monoclinic iridium nickel oxide IrNiO$_4$(001) slab in P2/c, t$_{film}$ = 10.0 Å | DFT (LDA) | net spin moment 0.1 Bohr magnetons per atom
tetragonal Co-Ni-Cu compound CoNi$_2$Cu in I4/mmm | mTASK | net spin moment 0.9 Bohr magnetons per atom
tetragonal gadolinium nickel arsenide GdNi$_4$As$_2$(001) slab in P4$_2$/mnm, t$_{film}$ = 9.3 Å | DFT-HSE06 | net spin moment 1.4 Bohr magnetons per atom
orthorhombic Co-Ni-Pt compound Co$_{21}$Ni$_2$Pt in Immm | DFT-r2SCAN | net spin moment 1.7 Bohr magnetons per atom
monoclinic calcium molybdenum oxide CaMo$_2$O$_6$ in C2/m | DFT-r2SCAN | net spin moment 0.2 Bohr magnetons per atom
La3CeCo2Ni2N2 in Fmmm | DFT-PBEsol | net spin moment 0.1 Bohr magnetons per atom
monoclinic sodium uranium oxide Na$_2$UO$_3$(010) slab in C2/m, t$_{film}$ = 15.3 Å | DFT-PBEsol | net spin moment 0.3 Bohr magnetons per atom
FeGa2Al6, (10-10) film, about 12 Å thick (on the ordered crystal's own axes), with In for the outermost Al | DFT-PBEsol | net spin moment 0.0 Bohr magnetons per atom
BaIrGeO6 in P312, (11-20) surface, 10.2 Å film | DFT-r2SCAN (remark: not the ground state; doubtful) | net spin moment 0.2 Bohr magnetons per atom
monoclinic Mn$_2$GeBr$_6$ in C2/m | r2SCAN+rVV10 | net spin moment 1.1 Bohr magnetons per atom
rhombohedral actinium copper fluoride AcCuF$_6$(11$\bar{2}$0) slab in R$\bar{3}$m, t$_{film}$ = 7.1 Å | DFT-PBEsol | net spin moment 0.2 Bohr magnetons per atom
orthorhombic Mn-Co-Ni compound MnCo$_5$Ni$_4$ in Pmmm | HISS | net spin moment 1.8 Bohr magnetons per atom
cubic Co-Ni compound Co$_7$Ni in Fm$\bar{3}$m | DFT-PBEsol | net spin moment 1.5 Bohr magnetons per atom
Sr2CoReO6 in P21/c, (010) surface, 5.5 Å film | DFT-PBEsol (remark: not the ground state) | net spin moment 0.2 Bohr magnetons per atom
inverse Heusler Fe$_2$CoAl(110) slab, t$_{film}$ = 9.9 Å | DFT-PBEsol | net spin moment 1.3 Bohr magnetons per atom
YMn2GeSi, slab model of the (100) surface, thickness of about 8 Å, with substitution of the outermost Mn by Fe | DFT-PBEsol | net spin moment 0.7 Bohr magnetons per atom